First-principles data

RhAsTe (Pca21) was studied in DFT-r2SCAN, where its hole mass (harmonic mean over directions) equals 0.287 m_e.
Within DFT-PBEsol, HgMg3Te4 (Cm) is found to have a hole mass (harmonic mean over directions) of 0.187 m_e.
Within DFT-PBEsol, K2MgSnTe4 (I-42m) is found to have a hole mass (harmonic mean over directions) of 0.580 m_e, a shear modulus (Hill average) of 11.52 GPa, a Young's modulus (Hill average) of 28.85 GPa, an elastic constant C11 of 32.60 GPa, an elastic constant C12 of 12.05 GPa and an elastic constant C13 of 9.07 GPa.
Within DFT-r2SCAN, CdMg4ZnO6 (Cm) (remark: doubtful) is found to have a hole mass (harmonic mean over directions) of 2.380 m_e.
Cs2Rb4Au6SbAs3 (Pm) was studied in DFT-r2SCAN (remark: doubtful), where its hole mass (harmonic mean over directions) equals 0.596 m_e.
Ca4Mg4Si3Ge (I4mm) was studied in DFT-r2SCAN (remark: doubtful: the gap is so narrow that the bands may be inverted), where its hole mass (harmonic mean over directions) equals 0.206 m_e.
Within EV93, Al2GeS (I-42d) is found to have a hole mass (harmonic mean over directions) of 0.595 m_e.
Within DFT-PBEsol, CdHg2Zn2Te5 (C2) (remark: doubtful: the gap is so narrow that the bands may be inverted) is found to have a hole mass (harmonic mean over directions) of 0.060 m_e.
Within DFT-PBEsol, Y4N2Br5Cl (Cm) is found to have a hole mass (harmonic mean over directions) of 2.597 m_e and an energy of mixing from Y2NCl3 and Y2NBr3 in the C2/m structure of -1.643 meV/atom.
Within DFT-r2SCAN, Pb4STeSe2 (P21/m) (remark: doubtful) is found to have a hole mass (harmonic mean over directions) of 0.143 m_e.
Within HLE16, a sheet of Ga2TeSe (P63mc) (3 layers) is found to have a hole mass (harmonic mean over directions) of 3.013 m_e.
RbHg2InTe4 (I222) was studied in rev-vdW-DF2, where its hole mass (harmonic mean over directions) equals 1.224 m_e.